Calculated properties

LiTbTe2 [P-3m1] / r2SCAN+rVV10 shifted to the HSE06 gap / long-wavelength refractive index: 2.85 / electronic dielectric constant: 8.10 / n(589 nm): 3.43 / long-wavelength birefringence: 0.116 / birefringence at 589 nm: 0.311 / photon energy at which the direct absorption coefficient reaches 1 μm⁻¹: 2.30 eV